Computed values

- amorphous Sn65In24Zn11 oxide: r2SCAN+rVV10 (remark: a learned potential made the glass; this method failed its lab check; its conductivities tend to be low) thermal conductivity (Allen-Feldman, 300 K) 0.798 W/(m·K), coefficient of thermal diffusivity at 300 K 0.321 mm²/s
- Ni67Zr33 metallic glass: r2SCAN meta-GGA (remark: a learned potential made the glass; some cells are partly ordered) dens. 8.10 g/cc
- a-As14Ge11Se48Te27: r2SCAN+rVV10 (remark: a learned potential made the glass) mass density ρm 4.693 g/cc, Young's modulus of elasticity 14.895 GPa, average coordination number 2.377, avg. bond length 2.492 Å, formation energy relative to the pure elements -0.037 eV per atom
- amorphous SrTiO3, Ge on Ti's site, mean over sites: HSE06 hybrid DFT (remark: this method failed its lab check; a learned potential made the glass; only 1 of 6 sites gave a value) effective Hubbard U in charge state -1 -1.14 eV